First-principles data

Within PBEsol on rescaled r2SCAN geometries, interstitial F (F_{i}) diffusion in orthorhombic iridium monosilicide (#62) (stable configuration: substitutional F on the Si sublattice plus the ejected Si atom) (remark: not checked against measurements; the barrier along one axis is at rougher settings; one hop wasn't confirmed by a DFT saddle, so a barrier may be higher) is found to have a migration energy Em along [010] excluding zero-point energy of 0.41 eV and a ZPE-corrected migration barrier in the [010] direction (ZPE from r2SCAN) of 0.39 eV.